Computed values

With hybrid DFT (HSE06), we obtain for Hf(AsO4)Cl in P-1 a theoretical E<sub>g</sub> of 5.94 eV.